LaFe2C2 (space group Fddd)
functional: GGA-PBEsol
density of electronic states g(E) within roughly 0.2 eV on either side of the Fermi level: 0.558 states/eV per atom

ScNi4As2 (space group P42/mnm), (001) surface, 7.4 Å film
functional: HSE
density of electronic states g(E) within roughly 0.2 eV on either side of the Fermi level: 0.567 states/eV per atom

Mg2Rh3Ge2 (space group R-3m), (10-11) surface, 3.6 Å film
functional: WC
density of electronic states g(E) within roughly 0.2 eV on either side of the Fermi level: 0.716 states/eV per atom

Hf₂CrRh (space group P4/mmm, no. 123)
functional: HSE
density of electronic states g(E) within roughly 0.2 eV on either side of the Fermi level: 0.398 states/eV per atom
DOS spin polarization near EF: -50.19 %
highest spin magnetic moment among all atomic sites: 2.156 Bohr magnetons

Sn3Te2S2 (space group C2/m)
functional: rev-vdW-DF2
density of electronic states g(E) within roughly 0.2 eV on either side of the Fermi level: 0.478 states/eV per atom
G_Hill: 13.30 GPa
polycrystalline Young's modulus (Hill): 34.36 GPa
ν (Hill average): 0.292
vL (polycrystal): 2.933 km s⁻¹
transverse elastic wave velocity in the polycrystal: 1.590 km s⁻¹

CaPd₄In₂ (space group I4/mcm, no. 140), (100)-oriented surface, 7.9 Å film
functional: HISS
remark: doubtful
density of electronic states g(E) within roughly 0.2 eV on either side of the Fermi level: 0.335 states/eV per atom

ZrInAl₂ (space group I4̄m2, no. 119)
functional: GGA-PBEsol
density of electronic states g(E) within roughly 0.2 eV on either side of the Fermi level: 0.328 states/eV per atom
⟨vF⟩: 6.293 10⁵ m/s

CaIr₂O₆ (space group P3̄1m, no. 162)
functional: DFT-LDA
density of electronic states g(E) within roughly 0.2 eV on either side of the Fermi level: 0.875 states/eV per atom
DOS spin polarization near EF: 51.16 %
highest spin magnetic moment among all atomic sites: 0.529 Bohr magnetons

MgZrPd₂ (space group Fm3̄m, no. 225), (110)-oriented surface, 6.9 Å film
functional: mBEEF
remark: doubtful
density of electronic states g(E) within roughly 0.2 eV on either side of the Fermi level: 0.721 states/eV per atom

Sc₂CuS (space group Cmcm, no. 63)
functional: GGA-PBEsol
density of electronic states g(E) within roughly 0.2 eV on either side of the Fermi level: 0.529 states/eV per atom

Ca₂Au₃Zn₆ (space group P6̄2m, no. 189), (101̄0)-oriented surface, 19.8 Å film
functional: vdW-DF3-opt1
remark: doubtful
density of electronic states g(E) within roughly 0.2 eV on either side of the Fermi level: 0.394 states/eV per atom

CaPtAuAl₂ (space group P4/nmm, no. 129)
functional: HSE
density of electronic states g(E) within roughly 0.2 eV on either side of the Fermi level: 0.429 states/eV per atom

Mg₄In₃ (space group Immm, no. 71), (001)-oriented surface, 11.1 Å film
functional: GGA-PBEsol
remark: doubtful
density of electronic states g(E) within roughly 0.2 eV on either side of the Fermi level: 0.484 states/eV per atom

HfZr₄Zn (space group P4/mmm, no. 123), (110)-oriented surface, 8.9 Å film
functional: GGA-PBEsol
density of electronic states g(E) within roughly 0.2 eV on either side of the Fermi level: 1.464 states/eV per atom

Cr₃Si₄ (space group I4/mmm, no. 139), (110)-oriented surface, 8.5 Å film
functional: mBEEF
density of electronic states g(E) within roughly 0.2 eV on either side of the Fermi level: 0.460 states/eV per atom

Ti₄CuZn, (110) film, about 10 Å thick
functional: GGA-PBEsol
density of electronic states g(E) within roughly 0.2 eV on either side of the Fermi level: 1.322 states/eV per atom

Sr2Pt3Zn6 (space group P-62m), (10-10) surface, 6.7 Å film
functional: r²SCAN
remark: doubtful
density of electronic states g(E) within roughly 0.2 eV on either side of the Fermi level: 0.413 states/eV per atom

VMn₂Zn (space group P4/mmm, no. 123), (110)-oriented surface, 4.1 Å film
functional: GGA-PBEsol
remark: doubtful
density of electronic states g(E) within roughly 0.2 eV on either side of the Fermi level: 1.066 states/eV per atom
DOS spin polarization near EF: -40.02 %
highest spin magnetic moment among all atomic sites: 2.369 Bohr magnetons

La₂AlSi (space group P2₁/m, no. 11), (100)-oriented surface, 17.5 Å film
functional: DFT-LDA
density of electronic states g(E) within roughly 0.2 eV on either side of the Fermi level: 1.094 states/eV per atom

Sr2Ni2Sn2N (space group C2/m), (010) surface, 10.4 Å film
functional: r2SCAN+rVV10
density of electronic states g(E) within roughly 0.2 eV on either side of the Fermi level: 0.470 states/eV per atom

CaMgCu (space group Pbcm, no. 57), (100)-oriented surface, 11.4 Å film
functional: GGA-PBEsol
remark: doubtful
density of electronic states g(E) within roughly 0.2 eV on either side of the Fermi level: 0.572 states/eV per atom

TaW2Mo (space group Fm-3m), (110) surface, 9.0 Å film
functional: SOGGA
remark: doubtful
density of electronic states g(E) within roughly 0.2 eV on either side of the Fermi level: 0.703 states/eV per atom

CaAu₂In₂ (space group I4/mmm, no. 139), (100)-oriented surface, 4.3 Å film
functional: GGA-PBEsol
density of electronic states g(E) within roughly 0.2 eV on either side of the Fermi level: 0.681 states/eV per atom

Y₂PtIn (space group P4/mmm, no. 123), (110)-oriented surface, 7.5 Å film
functional: optB88-vdW
remark: doubtful
density of electronic states g(E) within roughly 0.2 eV on either side of the Fermi level: 0.945 states/eV per atom